Crystal & Space group & Functional & Volume [Å³/atom] \\
\hline
BaMnS2 & P4/nmm & r2SCAN+rVV10 & 24 \\
rhombohedral Ru$_4$ThY$_3$ & R$\bar{3}$m & DFT-r2SCAN & 20 \\
monoclinic W$_2$P$_3$O$_{12}$ & P2$_1$/c & r2SCAN+U & 13 \\
Cr2Pd2C & R-3m & DFT-r2SCAN & 12 \\
hexagonal ZnNiCe & P$\bar{6}$2m & DFT-r2SCAN & 18 \\
BaCuTaSe4 & P21/m & r2SCAN+rVV10 & 27 \\
triclinic C$_{14}$H$_{24}$Cu$_2$O$_{22}$ & P$\bar{1}$ & r2SCAN+rVV10 & 8 \\
Ba₃ThS₇ & Imm2 & r2SCAN+rVV10 & 28 \\
tetragonal CoAg$_2$Cl$_4$ & I$\bar{4}$2m & r2SCAN+U+rVV10 & 24 \\
orthorhombic In$_3$Pt$_2$Sc$_2$Y & Amm2 & DFT-r2SCAN & 21 \\
Y5Pd2Pt & I4/mcm & DFT-r2SCAN & 24 \\
orthorhombic Rb$_2$FrAs & Cmcm & r2SCAN+rVV10 & 48 \\